At the r2SCAN+U level, Rb2CoMnCl6 (No. 166) shows an ab-plane hole mass of 8.6 m0 and a m_h* along c of 4.0 m0.
According to r2SCAN, Sr2CuZn2P3 (P63/mmc) has an ab-plane hole mass of 0.26 m0 and a m_h* along c of 4.0 m0.
According to r2SCAN+rVV10, C8H8Br2CdN2S2 (No. 2) has an effective mass of holes at 21° to the a-axis of 4.2 m0, a hole effective mass along a direction 16° from [111] of 5.3 m0 and a hole mass m_h at 13° off the b-axis of 21 m0.
According to r2SCAN+rVV10, Ba2TeBr2 (No. 164) has an ab-plane hole mass of 1.8 m0 and a m_h* along c of 14 m0.
According to r2SCAN+rVV10, C6H4MoN6O8Zn2 (No. 121) has an ab-plane hole mass of 42 m0 and a m_h* along c of 16 m0.
At the r2SCAN level, K4CdO3 (No. 9) shows a hole effective mass along a direction 8° from [101] of 3.8 m0, a hole effective mass along a direction 9° from [10−1] of 14 m0 and a b-axis hole effective mass of 22 m0.
According to r2SCAN, KSc2InS4 (No. 187) has an ab-plane hole mass of 2.1 m0 and a m_h* along c of 0.38 m0.
At the r2SCAN+rVV10 level, Rb2TlVSe4 (No. 121) shows an ab-plane hole mass of 3.6 m0 and a m_h* along c of 0.58 m0.
At the r2SCAN level, LiGdOS (No. 129) shows an ab-plane hole mass of 1.1 m0 and a m_h* along c of 1.5 m0.
According to r2SCAN, In2HfF6 (No. 164) has an ab-plane hole mass of 0.24 m0 and a m_h* along c of 2.8 m0.
According to r2SCAN+U+rVV10, TlBiCoCl6 (No. 149) has an ab-plane hole mass of 1.4 m0 and a m_h* along c of 0.65 m0.
At the r2SCAN level, PbReO4Cl (No. 31) shows a b-axis hole effective mass of 1.6 m0, a hole effective mass along a of 4.8 m0 and a m_h* along c of 10 m0.